Calculated properties

According to PBE0-D3(BJ)/SMD//B3LYP-D4, the formation of SiF(CH3)2(CH2Cl) and SiH3(OH) from Si(CH3)2(CH2Cl)(OSiH3) and HF in aqueous solution (1 M undissociated species in pure water, implicit solvent only) (remark: checked against only a few measurements; the continuum hydrates HF too weakly) has a Gibbs energy of reaction at 25 °C of -29.1 kJ/mol.
According to ωB97M-V/C-PCM//B3LYP-D4, the formation of SiH3(NH2) and SiF(OH)2(OOH) from H2O2 and SiF(OH)2(NHSiH3) in aqueous solution (1 M undissociated species in pure water, implicit solvent only) (remark: checked against only a few measurements) has a Gibbs energy of reaction at 25 °C of -10.4 kJ/mol.
At the PBE0-D3(BJ)/SMD//B3LYP-D4 level, H2O + Al(OH)2(NHAlF2(H2O))(H2O) = Al(OH)2(NH2)(H2O) + AlF2(OH)(H2O) (aqueous, left to right) (1 M undissociated species in pure water, implicit solvent only) (remark: checked against only a few measurements) shows a Gibbs energy of reaction at 25 °C of -23.7 kJ/mol.
At the LC-ωPBE-D3(BJ)/SMD//B3LYP-D4 level, the formation of H2SO4 and Ge(OH)(SiH3)3 from S(O)2(OH)(OOH) and GeH(SiH3)3 in aqueous solution (1 M undissociated species in pure water, implicit solvent only) (remark: checked against only a few measurements) shows a Gibbs energy of reaction at 25 °C of -365.9 kJ/mol.
According to DLPNO-CCSD(T)/CBS//B3LYP-D4 plus ωB97M-V/SMD solvation, the formation of HfF3Cl and Hf(OH)3(NH2) from HCl and Hf(OH)3(NHHfF3) in aqueous solution (1 M undissociated species in pure water, implicit solvent only) (remark: checked against only a few measurements) has a Gibbs energy of reaction at 25 °C of -68.2 kJ/mol.
According to ωB97M-V/SMD//B3LYP-D4, the aqueous reaction CH3C(O)OOH + H16GeSi9 (SMILES [SiH2]1[SiH]2[SiH2][SiH]3[SiH2][SiH]1[SiH2][SiH]([SiH2]2)[GeH2]3) → CH3COOH + H16GeOSi9 (SMILES [O]1[GeH2][SiH]2[SiH2][SiH]3[SiH2][SiH]1[SiH2][SiH]([SiH2]3)[SiH2]2) (1 M undissociated species in pure water, implicit solvent only) (remark: checked against only a few measurements) has a Gibbs energy of reaction at 25 °C of -395.4 kJ/mol and an electronic energy of reaction of -399.5 kJ/mol.
At the ωB97M-V/SMD//B3LYP-D4 level, the aqueous reaction SiF3(CH=CH2) + H2O → CH2(=CH2) + SiF3(OH) (undissociated molecules at 1 mol/L in pure water, no explicit solvent) (remark: checked against only a few measurements) shows a Gibbs energy of reaction at 25 °C of -91.5 kJ/mol and an electronic energy of reaction of -78.8 kJ/mol.
At the ωB97M-V/SMD//B3LYP-D4 level, the formation of H2SO4 and Si(OH)2(SiH3)2 from S(O)2(OH)(OOH) and SiH(OH)(SiH3)2 in aqueous solution (1 M undissociated species in pure water, implicit solvent only) (remark: checked against only a few measurements) shows a Gibbs energy of reaction at 25 °C of -453.2 kJ/mol and an electronic energy of reaction of -461.0 kJ/mol.
At the ωB97M-V/C-PCM//B3LYP-D4 level, the aqueous reaction Si(CH3)2(OSiH3)(CH=CH2) + H3PO4 → Si(CH3)2(CH=CH2)(OP(O)(OH)2) + SiH3(OH) (undissociated molecules at 1 mol/L in pure water, no explicit solvent) (remark: checked against only a few measurements) shows a Gibbs energy of reaction at 25 °C of 5.0 kJ/mol.
At the PBE0-D3(BJ)/SMD//B3LYP-D4 level, the aqueous reaction SiF(OH)2(CH3) + NH2OH → CH4 + SiF(OH)2(ONH2) (undissociated molecules at 1 mol/L in pure water, no explicit solvent) (remark: checked against only a few measurements) shows a Gibbs energy of reaction at 25 °C of -71.8 kJ/mol.
At the ωB97M-V/SMD//B3LYP-D4 level, the formation of H2SO4 and SiH2(OH)(SiH3) from S(O)2(OH)(OOH) and Si2H6 in aqueous solution (1 M undissociated species in pure water, implicit solvent only) (remark: checked against only a few measurements) shows a Gibbs energy of reaction at 25 °C of -428.3 kJ/mol and an electronic energy of reaction of -434.9 kJ/mol.
At the LC-ωPBE-D3(BJ)/SMD//B3LYP-D4 level, the aqueous reaction HCl + Ti(OH)(OSiH3)3 → SiH3(OH) + TiCl(OH)(OSiH3)2 (undissociated molecules at 1 mol/L in pure water, no explicit solvent) (remark: checked against only a few measurements) shows a Gibbs energy of reaction at 25 °C of -14.0 kJ/mol.